| Crystal | Symmetry | System | Theory | Remark | Surface energy [J/m²] |
|---|---|---|---|---|---|
| Ni₂Be | I4/mmm | (110)-oriented surface, without spin polarization | DFT (PBE) | - | 2.4 |
| Zn₄P₆ON₁₂ | I4̄3m | (100)-oriented surface | DFT (r2SCAN) | - | 2.2 |
| Au3In2Bi | Cmcm | (010) surface | r2SCAN+rVV10 | - | 0.6 |
| Ba2Ir3PtSn4 | P4mm | (100) surface | DFT (PBE) | - | 0.8 |
| Tc₃As₇ | Im3̄m | (211)-oriented surface, alternative termination | DFT (r2SCAN) | - | 0.9 |
| KCoS2 | P63/mmc | (10-12) surface, no spin | r2SCAN+rVV10 | - | 0.7 |
| KSiHS | Pnma | (101)-oriented surface | r2SCAN+rVV10 | - | 0.3 |
| rock salt LaO | - | (311)-oriented surface | r2SCAN+rVV10 | - | 1.3 |
| BaPdH | Cmcm | (111)-oriented surface, alternative termination | DFT (r2SCAN) | - | 0.8 |
| cubic spinel Ge₃N₄ | - | (100)-oriented surface | r2SCAN+rVV10 | - | 2.2 |
| Ba₂Pt₂Cu | Cmce | (021)-oriented surface | DFT (r2SCAN) | - | 0.6 |
| Sr2Rh5B4 | Fmmm | (010) surface | DFT (r2SCAN) | - | 1.6 |
| CsCl-type VRu | - | (110)-oriented surface | r2SCAN+rVV10 | - | 3.0 |
| Mo₅SiSb₂ | I4/mcm | (100)-oriented surface | DFT (r2SCAN) | - | 1.3 |
| Ir₂Si | Pnma | (112)-oriented surface | DFT (r2SCAN) | - | 2.2 |
| ZrPdGe | Pnma | (001)-oriented surface | r2SCAN+rVV10 | - | 2.2 |
| cubic perovskite KPaO₃ | - | (100)-oriented surface, alternative termination | r2SCAN+rVV10 | may be polar | 1.6 |
| TiPS | Immm | (011) surface | DFT (PBE) | - | 0.8 |
| ZrIr₅AuAl₃ | P4/mmm | (001)-oriented surface | DFT (r2SCAN) | - | 1.9 |
| PbO₂ | P3̄m1 | (0001)-oriented surface | rev-vdW-DF2 | - | 0.1 |
| Cs₃SrSnCl₇ | I4mm | (101)-oriented surface | r2SCAN+rVV10 | - | 0.2 |
| YPd3Se4 | Pm-3n | (110) surface, another cut | r2SCAN+rVV10 | - | 0.8 |
| Zn₂SbI | P3̄m1 | (0001)-oriented surface | r2SCAN+D4 | - | 0.1 |
| ThNi₃Al₂ | Cmmm | (110)-oriented surface, without spin polarization | r2SCAN+rVV10 | - | 1.9 |
| Li₂BaGe | Pmmn | (101)-oriented surface | DFT (PBE) | - | 0.4 |
| Ti₅AlSb₂ | I4/mcm | (101)-oriented surface | DFT (r2SCAN) | - | 1.7 |
| LuHfH4 | P4/mmm | (100) surface | r2SCAN+rVV10 | - | 1.9 |
| BaRhGe | Pnma | (101)-oriented surface | DFT (r2SCAN) | - | 0.7 |
| Ti₆N₂H | P3̄1m | (112̄2)-oriented surface | DFT (r2SCAN) | - | 2.2 |
| MgCu2 | Fd-3m | (111) surface | DFT (PBE) | - | 1.2 |
| BaIr₂P₂ | I4/mmm | (001)-oriented surface, alternative termination | r2SCAN+rVV10 | - | 1.0 |
| RbCaAs | P4/nmm | (001)-oriented surface | r2SCAN+rVV10 | - | 0.3 |